Crystal & Space group & System & Theory & Work function φ [eV] \\
\hline
BaTaO3 & Pm-3m & (100) surface & DFT (PBEsol) & 2.01 \\